First-principles data

We ran HSE06 on BaSr₂RuSb₂O₆ (P3m1) (remark: doubtful: it includes the strain energy of another functional's geometry) and found that its formation energy is -1.73 eV per atom.
When ZnGaBi (F-43m) is calculated with r²SCAN, the lattice constant a is 6.612 Å.
We ran r2SCAN+SOC on the (110) surface of SrAuAg (Pnma) (4.0 Å film) and found that its density of states within about 0.2 eV of the Fermi level is 0.234 states/eV per atom.
When the SrBe₂PAs (100) surface (I4mm) (7.4-Å-thick slab) is calculated with HSE06 (remark: doubtful: the cells may differ in a second way, such as a distortion that only some of them made, so their differences needn't come from the stated change), the ionization energy is 4.77 eV.